Calculated properties

* KClF2 (space group R-3m): GGA-PBEsol elastic modulus C11 24.52 GPa, elastic modulus C12 13.51 GPa, elastic modulus C13 15.74 GPa, elastic modulus C33 29.87 GPa, elastic modulus C44 -1.42 GPa
* Rb₂Li₂OBr₂ (space group I4/mmm, No. 139): BLYP+D3 elastic modulus C11 22.74 GPa, elastic modulus C12 28.87 GPa, elastic modulus C13 1.36 GPa, elastic modulus C33 26.73 GPa, elastic modulus C44 2.81 GPa
* WCuAl₄ (space group P4/mmm, No. 123): MACE-MPA-0 (machine-learned potential) elastic modulus C11 77.79 GPa, elastic modulus C12 131.8 GPa, elastic modulus C13 87.33 GPa, elastic modulus C33 142.4 GPa, elastic modulus C44 65.37 GPa
* CaAgBiO₄ (space group I4̄, No. 82): GGA-PBEsol (remark: doubtful: the cell is unstable against strain in DFT) elastic modulus C11 31.80 GPa, elastic modulus C12 35.75 GPa, elastic modulus C13 47.57 GPa, elastic modulus C33 72.86 GPa, elastic modulus C44 5.86 GPa
* Cd3SnTe4 (space group I-42m): GGA-PBEsol (remark: doubtful: the cell is unstable against strain in DFT) elastic modulus C11 43.19 GPa, elastic modulus C12 34.07 GPa, elastic modulus C13 33.53 GPa, elastic modulus C33 43.91 GPa, elastic modulus C44 -7.78 GPa
* La₂GaGe (space group Fm3̄m, No. 225): HSE06 (remark: doubtful: the cell is unstable against strain in DFT) elastic modulus C11 41.68 GPa, elastic modulus C12 65.33 GPa, elastic modulus C44 13.89 GPa
* CsN₃ (space group R3̄m, No. 166): PET-OMat-S (machine-learned potential) elastic modulus C11 26.57 GPa, elastic modulus C12 12.95 GPa, elastic modulus C13 10.10 GPa, elastic modulus C33 22.02 GPa, elastic modulus C44 -0.40 GPa
* Zr₃PbO₈ (space group P4̄3m, No. 215): GGA-PBEsol (remark: doubtful: the cell is unstable against strain in DFT) elastic modulus C11 188.3 GPa, elastic modulus C12 232.2 GPa, elastic modulus C44 48.87 GPa, G_Hill 62.15 GPa, Young's modulus (Voigt–Reuss–Hill average) 170.1 GPa, Poisson's ratio from the Hill-averaged bulk and shear moduli 0.368
* TaRhAgCu (space group F-43m): PET-OMat-S (machine-learned potential) (remark: doubtful: the cell is unstable against strain in DFT) elastic modulus C11 146.4 GPa, elastic modulus C12 188.8 GPa, elastic modulus C44 57.57 GPa
* Na2TlPSe4 (space group I-42m): GGA-PBEsol (remark: doubtful: the cell is unstable against strain in DFT) elastic modulus C11 43.84 GPa, elastic modulus C12 17.21 GPa, elastic modulus C13 13.94 GPa, elastic modulus C33 28.20 GPa, elastic modulus C44 0.37 GPa
* Mg3BeS4 (space group R-3m): PET-MAD-S 1.6 (machine-learned potential) elastic modulus C11 104.8 GPa, elastic modulus C12 112.4 GPa, elastic modulus C13 45.97 GPa, elastic modulus C33 180.7 GPa, elastic modulus C44 41.72 GPa
* MoAu₂ (space group Fd3̄m, No. 227): PET-OMat-S (machine-learned potential) (remark: doubtful: the cell is unstable against strain in DFT) elastic modulus C11 223.8 GPa, elastic modulus C12 113.7 GPa, elastic modulus C44 -3347 GPa